Simulation summary

cubic cadmium(II) fluoride, uniaxial [110] strain of -4.5%, laterally clamped; PBEsol+SOC (remark: doubtful); hole effective mass (harmonic mean over directions) 2.827 m_0
tetragonal perovskite BTO, -1.2% uniaxial strain parallel to [110]; HSEsol; theoretical lowest direct band-gap energy E_dir 3.639 eV [experiment: unstrained BaTiO3 (tetragonal, P4mm): smallest direct gap = 3.05 eV (single crystal, 298 K, from k^2 extrapolation, optical absorption edge)]